Simulation summary

According to DFT (PBEsol), rhombohedral YGaO₃ [R32] has a lattice parameter a of 5.395 angstrom and a length of lattice vector c of 14.25 angstrom.
At the WC level, the (100) surface of Pt2GeSi [Pmma] (5.0 Å film) shows a computed band gap of 0.00 eV.